Computed values

According to r2SCAN, an O vacancy holding one H (charge +1) in a-InGaZnO4 at a low density of 4.75 g/cm³ (remark: not checked against measurements; a learned potential made the glass; without the cell's charged background, about 0.2 eV higher per unit of positive charge; with the core hole its sign may differ; some sites include a lasting rearrangement of the glass) has a mean of 23 per-site averages of the initial-state O 1s XPS binding energy shift for oxygen within 4 Å of the defect, with respect to the same atoms in its absence of 0.18 eV, an initial-state O 1s core-level shift (CLS) in binding energy, averaged over O within a 4 Å radius of the defect versus the same atoms in the pristine host, lowest among 23 defect sites of -0.10 eV and a maximum over 23 defect sites of the mean initial-state O 1s core-level binding-energy shift of O atoms within 4 Å of the defect, relative to the same atoms without the defect of 0.38 eV.